- δ-TaN (Fm-3m), compare: structure: PBEsol against the same structure energy in PBEsol above the lower structure in its try's report 302 meV per atom
- tetragonal CaRh₂P₂ (No. 139), compare: structure: PBEsol against the same structure energy in PBEsol above the lower structure in its try's report -13 meV per atom
- cubic KTl₂ (No. 227), compare: structure: PBEsol against the same structure energy in PBEsol above the lower structure in its try's report 38 meV per atom
- B20 PtGa, compare: structure: PBEsol against the same structure energy in PBEsol above the lower structure in its try's report -26 meV per atom